First-principles data

Calculations on the nearest metal to an H on metal at interstitial H (charge -1) in amorphous In-Ga-Zn oxide (In:Ga:Zn = 4:1:1) with HSE06 on r2SCAN geometries (remark: such values missed their lab check, which had only other elements; a learned potential made the glass; some sites aren't minima in HSE06; some sites include a lasting rearrangement of the glass; most sites probably have a lower form) yield a size of the quadrupole coupling C_Q of ¹¹⁵In (mean over 15 sites where that is In) of 267 MHz, a size of the quadrupole coupling C_Q of ¹¹⁵In (lowest of 15 sites where that is In) of 176 MHz, a size of the quadrupole coupling C_Q of ¹¹⁵In (highest of 15 sites where that is In) of 397 MHz, a scatter (1σ) of the size of the quadrupole coupling C_Q of ¹¹⁵In (over 15 sites where that is In) of 69 MHz and a size of the quadrupole coupling C_Q of ¹¹⁵In (mean over the 9 sites where it's bonded to 4 O and 1 H) of 251 MHz. With LAK on r2SCAN geometries, we obtain for the nearest metal to an H on metal at an O vacancy holding one H (charge -1; with two electrons trapped on metals) in a-InGaZnO (In:Ga:Zn = 3:1:2) (remark: such values missed their lab check, which had only other elements; a learned potential made the glass; most sites may ionize in a larger cell; some sites aren't minima in HSE06; some sites include a lasting rearrangement of the glass; most sites are probably less stable than at charge +1) a size of the quadrupole coupling C_Q of ¹¹⁵In (mean over 7 sites where that is In) of 233 MHz, a size of the quadrupole coupling C_Q of ¹¹⁵In (lowest of 7 sites where that is In) of 133 MHz, a size of the quadrupole coupling C_Q of ¹¹⁵In (highest of 7 sites where that is In) of 351 MHz, a scatter (1σ) of the size of the quadrupole coupling C_Q of ¹¹⁵In (over 7 sites where that is In) of 79 MHz, a size of the quadrupole coupling C_Q of ¹¹⁵In (mean over the 4 sites where it's bonded to 4 O and 1 H) of 228 MHz and a size of the quadrupole coupling C_Q of ¹¹⁵In (mean over the 3 sites where it's bonded to 5 O and 1 H) of 240 MHz. With LAK on r2SCAN geometries, we obtain for a metal with a share of the trapped electrons at interstitial H (charge -1; with two electrons trapped on metals) in a-InGaZnO (In:Ga:Zn = 2:1:3) (remark: such values missed their lab check, which had only other elements; a learned potential made the glass; some sites may ionize in a larger cell; some sites aren't minima in HSE06; most sites include a lasting rearrangement of the glass; most sites are probably less stable than at charge +1) a size of the quadrupole coupling C_Q of ¹¹⁵In (mean over 29 sites where that is In) of 323 MHz, a size of the quadrupole coupling C_Q of ¹¹⁵In (lowest of 29 sites where that is In) of 145 MHz, a size of the quadrupole coupling C_Q of ¹¹⁵In (highest of 29 sites where that is In) of 550 MHz, a scatter (1σ) of the size of the quadrupole coupling C_Q of ¹¹⁵In (over 29 sites where that is In) of 103 MHz, a size of the quadrupole coupling C_Q of ¹¹⁵In (mean over the 6 sites where it's bonded to 3 O) of 298 MHz and a size of the quadrupole coupling C_Q of ¹¹⁵In (mean over the 15 sites where it's bonded to 4 O) of 318 MHz. Calculations on a metal with a share of the trapped electrons at interstitial H (charge -1; with two electrons trapped on metals) in a-InGaZnO (In:Ga:Zn = 1:4:1) with LAK on r2SCAN geometries (remark: such values missed their lab check, which had only other elements; a learned potential made the glass; some sites may ionize in a larger cell; some sites aren't minima in HSE06; most sites include a lasting rearrangement of the glass; most sites are probably less stable than at charge +1) yield a size of the quadrupole coupling C_Q of ¹¹⁵In (mean over 33 sites where that is In) of 313 MHz, a size of the quadrupole coupling C_Q of ¹¹⁵In (lowest of 33 sites where that is In) of 133 MHz, a size of the quadrupole coupling C_Q of ¹¹⁵In (highest of 33 sites where that is In) of 505 MHz, a scatter (1σ) of the size of the quadrupole coupling C_Q of ¹¹⁵In (over 33 sites where that is In) of 83 MHz, a size of the quadrupole coupling C_Q of ¹¹⁵In (mean over the 9 sites where it's bonded to 3 O) of 367 MHz and a size of the quadrupole coupling C_Q of ¹¹⁵In (mean over the 16 sites where it's bonded to 4 O) of 311 MHz. Calculations on the nearest metal to an H on metal at an O vacancy holding two H (charge +2) in a-InGaZnO (In:Ga:Zn = 5:1:3) with r2SCAN (remark: such values missed their lab check, which had only other elements; a learned potential made the glass; some sites include a lasting rearrangement of the glass) yield a size of the quadrupole coupling C_Q of ¹¹⁵In (mean over 5 sites where that is In) of 235 MHz, a size of the quadrupole coupling C_Q of ¹¹⁵In (lowest of 5 sites where that is In) of 162 MHz, a size of the quadrupole coupling C_Q of ¹¹⁵In (highest of 5 sites where that is In) of 288 MHz and a scatter (1σ) of the size of the quadrupole coupling C_Q of ¹¹⁵In (over 5 sites where that is In) of 56 MHz. Calculations on the nearest metal to an H on metal at an O vacancy holding two H (charge +2) in amorphous ternary oxide containing indium and zinc in a mole ratio of 1 to 1 with HSE06 on r2SCAN geometries (remark: such values missed their lab check, which had only other elements; a learned potential made the glass; some sites include a lasting rearrangement of the glass) yield a size of the quadrupole coupling C_Q of ¹¹⁵In (mean over 4 sites where that is In) of 163 MHz, a size of the quadrupole coupling C_Q of ¹¹⁵In (lowest of 4 sites where that is In) of 110 MHz, a size of the quadrupole coupling C_Q of ¹¹⁵In (highest of 4 sites where that is In) of 204 MHz and a scatter (1σ) of the size of the quadrupole coupling C_Q of ¹¹⁵In (over 4 sites where that is In) of 47 MHz. Calculations on a metal with a share of the trapped electrons at interstitial H (charge -1; with two electrons trapped on metals) in amorphous In-Ga-Zn oxide (In:Ga:Zn = 5:1:6) with HSE06 on r2SCAN geometries (remark: such values missed their lab check, which had only other elements; a learned potential made the glass; most sites may ionize in a larger cell; some sites aren't minima in HSE06; most sites include a lasting rearrangement of the glass; most sites are probably less stable than at charge +1) yield a size of the quadrupole coupling C_Q of ¹¹⁵In (mean over the 6 sites where it's bonded to 5 O) of 294 MHz. With HSE06 on r2SCAN geometries, we obtain for the nearest metal to an H on metal at interstitial H (charge -1) in a-InGaZnO (In:Ga:Zn = 2:1:1) (remark: such values missed their lab check, which had only other elements; a learned potential made the glass; some sites aren't minima in HSE06; some sites include a lasting rearrangement of the glass; most sites probably have a lower form) a size of the quadrupole coupling C_Q of ¹¹⁵In (mean over 14 sites where that is In) of 250 MHz, a size of the quadrupole coupling C_Q of ¹¹⁵In (lowest of 14 sites where that is In) of 127 MHz, a size of the quadrupole coupling C_Q of ¹¹⁵In (highest of 14 sites where that is In) of 416 MHz, a scatter (1σ) of the size of the quadrupole coupling C_Q of ¹¹⁵In (over 14 sites where that is In) of 87 MHz and a size of the quadrupole coupling C_Q of ¹¹⁵In (mean over the 10 sites where it's bonded to 5 O and 1 H) of 248 MHz. With HSE06 on r2SCAN geometries, we obtain for a metal with a share of the trapped electrons at an O vacancy (charge 0) in a-In₂O₃ (remark: such values missed their lab check, which had only other elements; a learned potential made the glass; most sites may ionize in a larger cell; some sites aren't minima in HSE06; some sites include a lasting rearrangement of the glass) a size of the quadrupole coupling C_Q of ¹¹⁵In (mean over 37 sites where that is In) of 218 MHz, a size of the quadrupole coupling C_Q of ¹¹⁵In (lowest of 37 sites where that is In) of 74 MHz, a size of the quadrupole coupling C_Q of ¹¹⁵In (highest of 37 sites where that is In) of 476 MHz, a scatter (1σ) of the size of the quadrupole coupling C_Q of ¹¹⁵In (over 37 sites where that is In) of 83 MHz, a size of the quadrupole coupling C_Q of ¹¹⁵In (mean over the 5 sites where it's bonded to 3 O) of 269 MHz and a size of the quadrupole coupling C_Q of ¹¹⁵In (mean over the 21 sites where it's bonded to 4 O) of 228 MHz. With LAK on r2SCAN geometries, we obtain for a metal with a share of the trapped electrons at interstitial H (charge -1; with two electrons trapped on metals) in amorphous ternary oxide containing indium and zinc in a mole ratio of 1 to 2 (remark: such values missed their lab check, which had only other elements; a learned potential made the glass; most sites may ionize in a larger cell; most sites include a lasting rearrangement of the glass; most sites are probably less stable than at charge +1) a size of the quadrupole coupling C_Q of ¹¹⁵In (mean over 32 sites where that is In) of 285 MHz, a size of the quadrupole coupling C_Q of ¹¹⁵In (lowest of 32 sites where that is In) of 110 MHz, a size of the quadrupole coupling C_Q of ¹¹⁵In (highest of 32 sites where that is In) of 508 MHz, a scatter (1σ) of the size of the quadrupole coupling C_Q of ¹¹⁵In (over 32 sites where that is In) of 102 MHz, a size of the quadrupole coupling C_Q of ¹¹⁵In (mean over the 12 sites where it's bonded to 3 O) of 353 MHz and a size of the quadrupole coupling C_Q of ¹¹⁵In (mean over the 16 sites where it's bonded to 4 O) of 268 MHz. Calculations on the nearest metal to an H on metal at an O vacancy holding two H (charge 0) in low-density a-InGaZnO₄ (ρ = 4.75 g/cm³) with HSE06 on r2SCAN geometries (remark: such values missed their lab check, which had only other elements; a learned potential made the glass; some sites include a lasting rearrangement of the glass) yield a size of the quadrupole coupling C_Q of ¹¹⁵In (mean over 6 sites where that is In) of 295 MHz, a size of the quadrupole coupling C_Q of ¹¹⁵In (lowest of 6 sites where that is In) of 96 MHz, a size of the quadrupole coupling C_Q of ¹¹⁵In (highest of 6 sites where that is In) of 499 MHz and a scatter (1σ) of the size of the quadrupole coupling C_Q of ¹¹⁵In (over 6 sites where that is In) of 162 MHz. With HSE06 on r2SCAN geometries, we obtain for a metal with a share of the trapped electrons at an O vacancy (charge 0) in amorphous In-Ga-Zn oxide (In:Ga:Zn = 2:1:2) (remark: such values missed their lab check, which had only other elements; a learned potential made the glass; some sites may ionize in a larger cell) a size of the quadrupole coupling C_Q of ¹¹⁵In (mean over 20 sites where that is In) of 216 MHz, a size of the quadrupole coupling C_Q of ¹¹⁵In (lowest of 20 sites where that is In) of 68 MHz, a size of the quadrupole coupling C_Q of ¹¹⁵In (highest of 20 sites where that is In) of 394 MHz, a scatter (1σ) of the size of the quadrupole coupling C_Q of ¹¹⁵In (over 20 sites where that is In) of 96 MHz, a size of the quadrupole coupling C_Q of ¹¹⁵In (mean over the 3 sites where it's bonded to 3 O) of 334 MHz and a size of the quadrupole coupling C_Q of ¹¹⁵In (mean over the 12 sites where it's bonded to 4 O) of 210 MHz.